Simulation summary

We ran PBEsol on the point defect Ag_Cu⁰ in AgCuGa (P-6m2, No. 187) (36-atom supercell, elemental reference states) and found that its energy of formation is 0.1 eV. We ran SevenNet-0 (machine-learned potential) on HfTiPd2Ge4 (P4mm, No. 99) and found that its average volume per atom is 17 Å3/atom. When NbNi2(001) surface (I4/mmm, No. 139) (11.7 Å thick film) is calculated with HSE06, the work function is 5.3 eV. When In3Ga2P3Sb2(010) surface (Cm, No. 8) (8.4 Å thick film) is calculated with HSE06, the nearest-neighbor distance averaged over all atoms is 2.486 angstrom, the slab thickness between the outermost nuclei is 7.592 angstrom and the minimum atomic pair distance r_min is 2.336 angstrom.